Relaxed structures from a DFT study of As on Ga's site near the interface of Al2O3 on cation-terminated In0.5Ga0.5As(001)

They can include metastable forms and reference structures, such as a clean host or a free molecule. Learned potentials proposed many of the starting structures, and made any amorphous part.

A periodic cell (Al58As49Ga27H2In28O98, charge +2), relaxed in r2SCAN:
262
Lattice="11.849 0 0 0 11.7451 0 0.4268 0.5867 31.418" pbc="T T T"
In 0.484 0.122 0.025
In 6.55 5.616 -0.003
Ga 9.118 3.13 0.084
O 7.868 10.583 0.13
Ga 2.669 3.307 0.216
In 11.455 6.598 0.258
In 6.135 0.062 0.44
Ga 2.924 9.173 0.849
Ga 8.985 9.275 0.825
As 4.402 4.744 1.511
As 7.663 1.809 1.645
As 10.274 4.718 1.664
As 7.557 7.454 1.744
As 1.711 1.66 1.823
As 1.565 7.469 1.829
As 10.562 10.788 1.859
As 4.434 10.635 2.013
In 5.948 3.27 3.048
In 0.091 3.237 3.081
Ga 9.04 0.373 3.188
Ga 3.133 6.09 3.172
Ga 8.906 6.074 3.243
In 6.01 8.949 3.248
In 0.093 9.127 3.281
Ga 3.027 0.353 3.401
As 1.719 4.643 4.626
As 7.653 10.54 4.592
As 4.5 1.814 4.723
As 10.338 1.852 4.679
As 7.536 4.617 4.704
As 4.351 7.601 4.73
As 10.322 7.598 4.683
As 1.684 10.544 4.798
In 6.031 0.188 6.093
In 0.089 0.387 6.129
Ga 3.077 3.24 6.143
In 0.132 6.142 6.091
Ga 8.919 9.066 6.102
Ga 9.011 3.26 6.153
In 5.992 6.144 6.152
Ga 3.037 9.081 6.215
As 7.598 1.732 7.628
As 1.72 1.775 7.625
As 4.416 4.684 7.641
As 10.354 4.716 7.613
As 1.663 7.612 7.641
As 7.602 7.626 7.617
As 4.417 10.565 7.635
As 10.346 10.569 7.608
Ga 3.058 0.294 9.09
As 8.98 0.275 9.112
In 11.961 3.248 9.054
Ga 3.046 6.15 9.09
Ga 8.99 6.175 9.073
In 5.982 9.066 9.069
In 11.937 9.073 9.144
In 5.992 3.237 9.155
As 1.689 10.57 10.548
As 10.374 1.738 10.588
As 4.391 1.762 10.577
As 1.661 4.724 10.576
As 7.626 4.729 10.55
As 4.427 7.585 10.581
As 10.346 7.592 10.583
As 7.595 10.557 10.585
Ga 3.026 3.26 12.014
Ga 8.94 3.277 12.045
Ga 3.018 9.052 11.982
In 6.028 0.382 12.075
In 6.046 6.161 12.098
In 11.951 6.164 12.118
Ga 9.022 9.041 12.065
In 11.972 11.957 12.119
As 4.412 10.514 13.356
As 7.636 1.843 13.523
As 1.646 1.855 13.484
As 4.414 4.673 13.498
As 10.322 10.5 13.53
As 10.37 4.649 13.551
As 7.651 7.621 13.574
As 1.676 7.675 13.563
Ga 3.081 0.3 14.743
Ga 9.001 0.317 14.925
In 5.996 9.166 14.927
Ga 3.062 6.147 14.951
In 5.958 3.227 15.053
In 11.933 3.237 15.147
Ga 9.026 6.092 15.08
In 11.822 9.002 15.114
As 1.627 10.729 16.203
As 4.501 1.476 16.337
As 7.467 10.797 16.317
As 4.509 7.581 16.39
As 10.384 1.591 16.516
As 7.657 4.571 16.533
As 1.783 4.735 16.496
As 10.388 7.447 16.699
Ga 2.917 9.083 17.417
Ga 8.771 9.139 17.506
Ga 3.082 2.924 17.636
In 6.431 6.468 17.813
In 0.453 0.487 18.045
Ga 8.892 2.834 18.024
O 1.529 8.041 18.136
In 6.097 0.414 18.319
In 0.547 6.207 18.348
O 7.385 8.197 18.384
O 1.627 2.146 18.576
O 7.872 1.51 18.926
O 4.358 3.352 18.929
H 9.662 3.744 19.011
O 2.828 10.052 19.082
O 8.765 10.196 19.114
O 3.373 6.037 19.5
O 4.34 0.725 19.587
Al 1.369 9.012 19.589
O 5.751 10.286 19.664
O 0.753 4.633 19.772
Al 4.59 4.856 19.785
O 6.08 5.853 19.787
Al 7.244 9.324 19.769
O 11.514 9.35 19.821
O 11.69 11.776 19.961
Al 1.174 2.964 20.078
Al 10.214 10.662 20.133
Al 4.058 10.811 20.15
O 11.826 6.97 20.461
Al 4.402 2.263 20.582
Al 8.043 1.487 20.757
O 11.485 2.515 20.811
O 6.302 2.213 20.889
O 2.294 8.336 20.936
Al 3.123 6.828 20.995
O 9.605 0.502 21.114
O 2.63 2.94 21.082
O 7.22 8.228 21.191
Al 0.489 5.524 21.26
Al 11.031 8.352 21.33
O 4.781 4.036 21.365
Al 6.228 6.729 21.364
O 9.612 9.55 21.401
O 8.595 3.11 21.495
Al 11.45 0.868 21.651
O 3.223 10.627 21.793
Al 10.322 3.3 21.942
Al 6.738 3.699 21.907
O 7.372 11.932 21.916
O 2.156 5.673 21.991
O 4.579 6.938 21.979
O 4.335 1.2 22.164
O 10.989 4.92 22.235
O 1.283 0.934 22.384
Al 3.099 4.088 22.436
O 6.957 5.448 22.353
O 9.928 7.4 22.461
Al 8.525 8.562 22.494
O 0.368 9.063 22.509
Al 2.187 9.255 22.466
Al 6.013 1.09 22.614
Al 9.006 11.5 22.812
Al 2.903 12.108 22.82
O 10.889 11.447 23.031
O 11.041 2.312 23.235
O 6.547 2.702 23.354
Al 10.307 6.043 23.492
O 1.634 3.754 23.601
O 2.911 8.103 23.628
O 4.192 4.752 23.692
O 8.581 9.97 23.668
Al 1.081 2.065 23.793
Al 3.838 6.562 23.802
O 7.634 7.692 23.825
Al 11.837 10.229 23.813
O 8.858 1.177 23.951
Al 7.297 5.994 24.043
O 1.824 10.338 24.06
O 8.979 5.18 24.234
O 6.193 0.466 24.378
O 2.83 1.292 24.356
O 11.788 6.368 24.433
Al 7.352 1.787 24.608
Al 1.215 5.113 24.726
O 5.319 6.806 24.727
Al 10.343 1.675 24.892
Al 8.204 8.941 25.094
Al 2.435 8.986 25.093
O 12.121 1.454 25.23
Al 5.07 4.646 25.238
O 6.831 4.781 25.246
O 11.051 9.554 25.232
O 2.666 5.942 25.251
O 6.384 9.544 25.392
O 9.501 7.562 25.545
Al 8.566 4.139 25.701
Al 11.437 7.772 25.698
O 10.265 3.353 25.773
Al 6.102 11.223 25.85
Al 3.722 1.46 25.881
Al 5.428 8.156 25.887
O 4.658 3.022 25.967
O 7.853 2.521 26.08
O 1.278 8.316 26.212
O 3.761 8.755 26.214
O 9.778 0.495 26.27
O 1.065 4.306 26.308
O 4.598 11.801 26.545
O 8.62 9.694 26.697
Al 10.313 10.501 26.692
Al 0.766 1.048 26.838
O 4.566 5.355 26.906
Al 2.652 5.104 27.016
Al 9.405 6.645 27.047
O 11.169 6.567 27.045
O 2.422 1.489 27.123
Al 11.446 3.665 27.08
O 6.598 7.471 27.084
O 12.122 11.173 27.058
O 6.97 12.044 27.206
O 8.761 5.03 27.252
Al 8.485 1.263 27.358
Al 2.629 8.094 27.592
Al 4.89 3.66 27.734
O 11.583 2.073 27.873
O 1.951 6.45 27.983
Al 7.658 8.826 28.032
Al 5.626 6.327 28.123
O 3.133 3.81 28.214
O 10.845 9.447 28.212
Al 5.433 12.104 28.345
Al 12.138 6.205 28.436
O 4.193 7.56 28.411
O 4.942 2.092 28.476
O 8.863 2.651 28.548
O 6.305 4.606 28.478
O 8.889 7.45 28.465
O 6.092 9.709 28.459
Al 12.231 10.416 28.614
Al 3.109 1.954 28.749
Al 8.051 4.205 28.709
O 11.769 4.497 28.683
O 1.979 9.522 28.69
O 9.244 12.032 28.816
Al 10.546 1.428 29.208
O 3.731 11.903 29.151
Al 5.216 8.562 29.433
Al 10.016 8.464 29.453
O 8.461 9.482 29.533
O 11.46 7.176 29.677
O 11.757 11.78 29.712
O 6.205 7.106 29.751
Al 3.043 10.47 29.756
Al 8.076 11.14 29.774
O 6.529 12.027 29.83
O 1.757 2.143 29.932
Al 0.655 3.538 30.006
O 8.351 4.738 30.434
O 10.913 2.677 30.575
O 4.199 9.38 30.591
H 4.169 3.272 30.691
O 1.491 4.648 31.081
O 10.473 8.793 31.187
O 2.15 10.778 31.247

A periodic cell (Al58As49Ga27H2In28O98, charge +1, net moment 1 μB), relaxed in r2SCAN:
262
Lattice="11.849 0 0 0 11.7451 0 0.4268 0.5867 31.418" pbc="T T T"
In 0.479 0.117 0.04
In 6.547 5.627 0.002
Ga 9.113 3.134 0.089
O 7.888 10.605 0.124
Ga 2.672 3.307 0.224
In 11.452 6.612 0.261
In 6.144 0.073 0.443
Ga 8.995 9.291 0.829
Ga 2.926 9.175 0.852
As 4.396 4.75 1.5
As 10.281 4.718 1.649
As 7.667 1.814 1.654
As 7.556 7.479 1.724
As 1.703 1.663 1.822
As 1.565 7.474 1.83
As 10.568 10.791 1.877
As 4.436 10.64 2.003
In 0.075 3.225 3.097
In 5.939 3.28 3.054
Ga 9.043 0.375 3.219
Ga 3.13 6.088 3.178
Ga 8.912 6.093 3.213
In 6.021 8.969 3.255
In 0.102 9.128 3.304
Ga 3.019 0.345 3.398
As 1.71 4.642 4.621
As 7.633 10.56 4.608
As 4.474 1.818 4.702
As 10.313 1.879 4.699
As 7.53 4.666 4.653
As 4.356 7.611 4.716
As 10.316 7.589 4.668
As 1.684 10.556 4.811
In 6.097 0.316 6.141
Ga 3.064 3.231 6.149
In 0.116 6.13 6.101
Ga 8.916 9.059 6.096
In 11.906 0.382 6.151
Ga 8.894 3.253 6.162
In 5.989 6.145 6.151
Ga 3.066 9.098 6.222
As 7.671 1.749 7.632
As 1.717 1.759 7.631
As 4.413 4.678 7.632
As 10.331 4.701 7.591
As 1.721 7.565 7.615
As 7.61 7.608 7.613
As 10.333 10.522 7.566
As 4.457 10.597 7.611
In 11.933 3.225 9.047
Ga 3.072 0.271 9.102
In 6.058 3.194 9.061
Ga 3.064 6.121 9.117
Ga 9.008 6.16 9.089
In 11.968 9.028 9.066
In 6 9.069 9.054
As 9.786 11.206 9.913
As 4.418 1.782 10.543
As 7.6 4.728 10.543
As 1.658 10.571 10.54
As 10.34 1.788 10.614
As 1.651 4.699 10.57
As 4.426 7.599 10.573
As 10.344 7.607 10.584
As 7.564 10.472 10.668
Ga 3.042 3.247 12.002
Ga 3.007 9.066 11.97
In 11.98 0.295 12.129
In 6.035 0.389 12.059
Ga 8.925 3.292 12.051
In 6.036 6.161 12.087
In 11.944 6.16 12.101
Ga 8.938 8.972 12.129
As 4.421 10.515 13.348
As 7.639 1.835 13.529
As 1.702 1.85 13.52
As 4.413 4.671 13.494
As 10.324 10.493 13.504
As 10.368 4.649 13.56
As 7.636 7.542 13.648
As 1.675 7.668 13.552
Ga 3.108 0.279 14.764
Ga 9.013 0.291 14.912
Ga 3.056 6.142 14.944
In 5.992 9.156 14.922
In 5.966 3.22 15.038
In 11.943 3.228 15.133
Ga 9.032 6.053 15.117
In 11.818 9.005 15.09
As 1.626 10.72 16.208
As 4.514 1.482 16.349
As 7.466 10.786 16.316
As 4.501 7.577 16.39
As 10.382 1.588 16.508
As 1.777 4.733 16.498
As 7.65 4.545 16.559
As 10.393 7.449 16.701
Ga 2.911 9.074 17.419
Ga 8.768 9.132 17.505
Ga 3.079 2.925 17.634
In 6.425 6.463 17.808
In 0.447 0.49 18.034
Ga 8.894 2.825 18.023
O 1.531 8.03 18.15
In 6.098 0.411 18.308
In 0.521 6.207 18.334
O 7.385 8.186 18.39
O 1.629 2.142 18.58
O 7.873 1.501 18.932
O 4.353 3.349 18.937
H 9.673 3.717 19.021
O 2.827 10.046 19.089
O 8.764 10.187 19.12
O 3.379 6.037 19.507
O 4.343 0.72 19.596
Al 1.369 9.008 19.593
O 5.747 10.276 19.67
O 0.751 4.636 19.771
Al 4.593 4.854 19.787
O 6.082 5.849 19.791
Al 7.241 9.319 19.766
O 11.515 9.349 19.83
O 11.686 11.775 19.958
Al 1.174 2.966 20.075
Al 10.212 10.659 20.131
Al 4.058 10.806 20.15
O 11.819 6.971 20.469
Al 4.4 2.261 20.579
Al 8.043 1.485 20.756
O 11.488 2.514 20.815
O 6.301 2.213 20.893
O 2.291 8.334 20.945
Al 3.123 6.827 20.997
O 9.605 0.502 21.117
O 2.627 2.941 21.085
O 7.22 8.226 21.194
Al 0.489 5.525 21.258
Al 11.031 8.353 21.336
O 4.781 4.036 21.37
Al 6.227 6.728 21.364
O 9.614 9.554 21.41
O 8.594 3.108 21.499
Al 11.452 0.862 21.642
O 3.222 10.627 21.799
Al 10.323 3.297 21.942
Al 6.736 3.699 21.907
O 7.372 11.931 21.917
O 2.155 5.673 21.995
O 4.578 6.939 21.984
O 4.333 1.206 22.168
O 10.988 4.919 22.234
O 1.281 0.932 22.385
Al 3.098 4.087 22.437
O 6.957 5.448 22.355
O 9.924 7.401 22.466
Al 8.522 8.563 22.495
O 0.366 9.062 22.517
Al 2.185 9.257 22.47
Al 6.013 1.093 22.61
Al 9.007 11.498 22.809
Al 2.903 12.112 22.819
O 10.89 11.449 23.033
O 11.04 2.318 23.241
O 6.547 2.703 23.356
Al 10.306 6.04 23.49
O 1.633 3.753 23.603
O 2.909 8.104 23.633
O 4.189 4.753 23.695
O 8.577 9.971 23.671
Al 1.075 2.064 23.792
Al 3.834 6.563 23.803
O 7.63 7.692 23.828
Al 11.834 10.23 23.817
O 8.859 1.176 23.948
Al 7.299 5.993 24.044
O 1.82 10.338 24.067
O 8.978 5.179 24.236
O 6.193 0.465 24.375
O 2.827 1.293 24.357
O 11.784 6.366 24.436
Al 7.353 1.784 24.604
Al 1.212 5.111 24.728
O 5.311 6.808 24.731
Al 10.341 1.675 24.893
Al 8.199 8.941 25.096
Al 2.429 8.985 25.097
O 12.119 1.452 25.231
Al 5.067 4.649 25.24
O 6.828 4.785 25.248
O 11.046 9.554 25.234
O 2.661 5.942 25.253
O 6.378 9.544 25.39
O 9.497 7.563 25.55
Al 8.563 4.14 25.705
Al 11.43 7.771 25.702
O 10.262 3.354 25.776
Al 6.1 11.224 25.848
Al 3.72 1.461 25.881
Al 5.421 8.157 25.89
O 4.656 3.024 25.965
O 7.852 2.521 26.075
O 1.272 8.314 26.213
O 3.755 8.756 26.217
O 9.774 0.495 26.267
O 1.062 4.303 26.308
O 4.595 11.8 26.54
O 8.614 9.696 26.696
Al 10.308 10.503 26.694
Al 0.765 1.046 26.839
O 4.56 5.356 26.906
Al 2.647 5.103 27.019
O 11.164 6.564 27.047
O 2.42 1.488 27.122
Al 11.443 3.663 27.083
Al 9.4 6.646 27.051
O 6.593 7.471 27.082
O 12.12 11.172 27.059
O 6.968 12.046 27.203
O 8.753 5.033 27.253
Al 8.482 1.267 27.359
Al 2.623 8.092 27.595
Al 4.886 3.659 27.734
O 11.576 2.068 27.87
O 1.944 6.448 27.984
Al 7.65 8.83 28.032
Al 5.622 6.327 28.124
O 3.131 3.807 28.212
O 10.839 9.447 28.208
Al 5.433 12.098 28.347
Al 12.132 6.202 28.442
O 4.187 7.557 28.41
O 6.078 9.71 28.446
O 4.939 2.087 28.469
O 8.843 2.653 28.543
O 6.297 4.607 28.476
O 8.883 7.456 28.465
Al 12.227 10.413 28.616
Al 8.042 4.208 28.714
O 11.767 4.493 28.684
O 1.975 9.519 28.689
Al 3.106 1.951 28.753
O 9.249 12.035 28.81
O 3.729 11.899 29.146
Al 10.558 1.418 29.215
Al 5.211 8.563 29.43
Al 10.01 8.469 29.455
O 8.452 9.49 29.528
O 6.205 7.111 29.743
O 11.451 7.178 29.676
O 11.758 11.773 29.715
Al 3.039 10.469 29.758
Al 8.084 11.15 29.778
O 6.531 12.024 29.828
O 1.746 2.133 29.921
Al 0.653 3.534 30.011
O 8.346 4.743 30.432
O 10.909 2.674 30.57
O 4.195 9.378 30.587
H 4.157 3.252 30.691
O 1.498 4.647 31.069
O 10.482 8.815 31.177
O 2.147 10.775 31.245

A periodic cell (Al58As49Ga27H2In28O98, charge +1, net moment 1 μB), relaxed in r2SCAN:
262
Lattice="11.849 0 0 0 11.7451 0 0.4268 0.5867 31.418" pbc="T T T"
In 0.481 0.111 0.044
In 6.547 5.619 0.003
Ga 9.115 3.128 0.084
O 7.891 10.595 0.126
Ga 2.674 3.308 0.222
In 11.454 6.602 0.261
In 6.148 0.065 0.442
Ga 8.995 9.278 0.834
Ga 2.933 9.171 0.852
As 4.403 4.738 1.513
As 7.667 1.81 1.65
As 10.28 4.704 1.645
As 7.555 7.462 1.73
As 1.716 1.662 1.819
As 1.577 7.462 1.819
As 10.568 10.786 1.877
As 4.444 10.637 2.002
In 0.08 3.218 3.092
In 5.947 3.266 3.065
Ga 9.036 0.372 3.214
Ga 3.132 6.084 3.183
Ga 8.906 6.064 3.215
In 6.025 8.964 3.257
In 0.111 9.116 3.291
Ga 3.039 0.357 3.396
As 1.719 4.624 4.617
As 10.337 7.547 4.631
As 7.683 10.514 4.604
As 4.508 1.799 4.732
As 10.364 1.827 4.695
As 7.548 4.624 4.686
As 4.367 7.598 4.72
As 1.717 10.54 4.779
In 6.064 0.183 6.111
Ga 9.019 3.265 6.142
In 0.136 6.133 6.091
Ga 9.053 9.071 6.108
In 11.863 0.239 6.178
Ga 3.05 3.21 6.152
In 6.007 6.146 6.159
Ga 3.052 9.082 6.22
As 1.677 1.725 7.595
As 7.619 1.767 7.583
As 4.366 4.718 7.614
As 10.351 4.727 7.612
As 1.671 7.609 7.632
As 7.63 7.632 7.585
As 4.423 10.573 7.641
As 10.246 10.555 7.616
In 11.948 3.234 9.036
In 11.864 9.115 9.033
Ga 3.043 0.307 9.104
In 5.97 3.267 9.078
Ga 3.036 6.17 9.114
Ga 8.972 6.183 9.088
In 6.02 9.083 9.055
As 8.181 1.088 9.918
As 1.656 10.539 10.51
As 4.422 1.753 10.569
As 1.665 4.702 10.564
As 7.629 4.708 10.553
As 4.442 7.606 10.57
As 10.377 7.59 10.569
As 7.635 10.503 10.605
As 10.407 1.818 10.669
Ga 3.037 3.239 11.999
Ga 3.001 9.056 11.965
In 6.019 0.295 12.094
Ga 9.026 3.337 12.108
In 6.051 6.159 12.081
In 11.962 6.159 12.1
Ga 9.04 9.019 12.068
In 11.966 11.941 12.104
As 4.354 10.509 13.39
As 1.638 1.845 13.476
As 7.638 1.842 13.502
As 4.415 4.67 13.487
As 10.317 10.499 13.539
As 10.386 4.722 13.619
As 7.652 7.614 13.581
As 1.679 7.667 13.556
Ga 3.052 0.305 14.764
Ga 8.986 0.334 14.919
Ga 3.064 6.142 14.945
In 5.983 9.163 14.912
In 5.966 3.218 15.031
In 11.938 3.237 15.142
Ga 9.019 6.123 15.117
In 11.82 9.001 15.1
As 1.61 10.726 16.222
As 4.499 1.484 16.335
As 7.458 10.792 16.312
As 4.506 7.58 16.391
As 10.378 1.599 16.518
As 7.647 4.568 16.537
As 1.786 4.733 16.498
As 10.389 7.471 16.72
Ga 2.914 9.08 17.417
Ga 8.765 9.149 17.512
Ga 3.081 2.926 17.638
In 6.426 6.47 17.812
In 0.437 0.495 18.044
Ga 8.885 2.843 18.02
O 1.533 8.033 18.147
In 6.092 0.414 18.303
In 0.53 6.207 18.336
O 7.385 8.195 18.394
O 1.629 2.143 18.582
O 7.865 1.514 18.927
O 4.355 3.351 18.938
H 9.65 3.741 19.024
O 2.828 10.048 19.089
O 8.758 10.201 19.126
O 3.377 6.037 19.508
O 4.342 0.723 19.593
Al 1.369 9.011 19.592
O 5.745 10.28 19.673
O 0.751 4.637 19.772
Al 4.593 4.857 19.788
O 6.082 5.852 19.794
Al 7.238 9.325 19.772
O 11.514 9.351 19.828
O 11.687 11.776 19.969
Al 1.173 2.967 20.077
Al 10.212 10.663 20.135
Al 4.057 10.81 20.151
O 11.82 6.972 20.468
Al 4.4 2.263 20.579
Al 8.04 1.488 20.753
O 11.485 2.517 20.814
O 6.3 2.215 20.895
O 2.29 8.336 20.943
Al 3.122 6.828 20.998
O 9.602 0.506 21.118
O 2.627 2.942 21.086
O 7.218 8.229 21.198
Al 0.487 5.526 21.259
Al 11.031 8.354 21.334
O 4.779 4.038 21.371
Al 6.226 6.73 21.366
O 9.613 9.554 21.409
O 8.592 3.111 21.5
Al 11.449 0.867 21.649
O 3.221 10.628 21.799
Al 10.32 3.299 21.943
Al 6.735 3.701 21.91
O 7.37 11.932 21.915
O 2.153 5.673 21.995
O 4.577 6.939 21.985
O 4.332 1.205 22.167
O 10.986 4.92 22.236
O 1.28 0.934 22.386
Al 3.097 4.088 22.437
O 6.954 5.45 22.358
O 9.925 7.402 22.465
Al 8.523 8.564 22.497
O 0.366 9.063 22.516
Al 2.184 9.257 22.47
Al 6.012 1.094 22.611
Al 9.005 11.5 22.81
Al 2.902 12.112 22.819
O 10.888 11.45 23.035
O 11.04 2.316 23.238
O 6.544 2.704 23.358
Al 10.303 6.042 23.493
O 1.633 3.753 23.603
O 2.91 8.104 23.632
O 4.189 4.752 23.697
O 8.578 9.972 23.671
Al 1.077 2.065 23.793
Al 3.836 6.563 23.805
O 7.635 7.693 23.829
Al 11.834 10.229 23.817
O 8.857 1.178 23.948
Al 7.291 5.997 24.049
O 1.82 10.338 24.067
O 8.975 5.181 24.238
O 6.192 0.464 24.374
O 2.828 1.291 24.357
O 11.784 6.367 24.435
Al 7.351 1.785 24.606
Al 1.212 5.113 24.727
O 5.319 6.81 24.726
Al 10.341 1.673 24.892
Al 8.203 8.941 25.096
Al 2.43 8.984 25.097
O 12.12 1.451 25.23
Al 5.069 4.636 25.239
O 6.827 4.781 25.248
O 11.047 9.553 25.234
O 2.661 5.944 25.251
O 6.381 9.543 25.39
O 9.5 7.561 25.55
Al 8.564 4.138 25.703
Al 11.432 7.77 25.702
O 10.264 3.352 25.773
Al 6.101 11.222 25.848
Al 3.721 1.455 25.882
Al 5.425 8.157 25.889
O 4.659 3.015 25.965
O 7.853 2.519 26.076
O 1.273 8.313 26.214
O 3.757 8.753 26.215
O 9.775 0.492 26.265
O 1.064 4.301 26.306
O 4.596 11.794 26.541
O 8.617 9.694 26.697
Al 10.31 10.501 26.695
Al 0.766 1.043 26.837
O 4.562 5.35 26.901
Al 2.649 5.1 27.017
O 11.167 6.56 27.046
O 2.421 1.483 27.122
Al 11.445 3.66 27.081
Al 9.403 6.643 27.05
O 6.597 7.466 27.08
O 12.121 11.169 27.059
O 6.97 12.044 27.201
O 8.755 5.03 27.253
Al 8.485 1.264 27.359
Al 2.626 8.089 27.594
Al 4.887 3.654 27.734
O 11.579 2.066 27.868
O 1.946 6.445 27.982
Al 7.654 8.826 28.032
Al 5.625 6.323 28.121
O 3.132 3.803 28.209
O 10.843 9.443 28.209
Al 5.436 12.095 28.348
Al 12.135 6.199 28.441
O 4.19 7.553 28.406
O 6.082 9.704 28.445
O 4.941 2.084 28.471
O 8.846 2.648 28.543
O 6.299 4.602 28.473
O 8.886 7.451 28.464
Al 12.231 10.41 28.616
Al 8.044 4.203 28.712
O 11.769 4.489 28.682
O 1.979 9.517 28.688
Al 3.108 1.946 28.753
O 9.254 12.03 28.808
O 3.733 11.895 29.147
Al 10.562 1.413 29.214
Al 5.214 8.557 29.428
Al 10.013 8.464 29.455
O 8.456 9.484 29.527
O 6.205 7.104 29.743
O 11.454 7.174 29.675
O 11.763 11.77 29.714
Al 3.042 10.466 29.758
Al 8.09 11.144 29.779
O 6.537 12.02 29.826
O 1.75 2.13 29.923
Al 0.656 3.53 30.01
O 8.346 4.737 30.43
O 10.912 2.669 30.568
O 4.2 9.376 30.585
H 4.161 3.269 30.682
O 1.499 4.646 31.068
O 10.481 8.805 31.179
O 2.153 10.772 31.247
